Compound & Symmetry & Theory & Remark & ΔH$_{mix}$ relative to Hf$_{6}$HgBi$_{2}$ (P-62m) and Hf$_{6}$HgPb$_{2}$ (P-62m) [meV/atom] \\
\hline
intermetallic Hf$_{6}$HgBiPb & P-6 & HSE & doubtful & -0.963 \\